DFT results

When CuGaOS in P21/c is calculated with MS2, the theoretical band gap is 0.29 eV.
When Na2TlNbO4 in I-42m is calculated with SevenNet-l3i5 (machine-learned potential), the volume is 17.7 A^3/atom.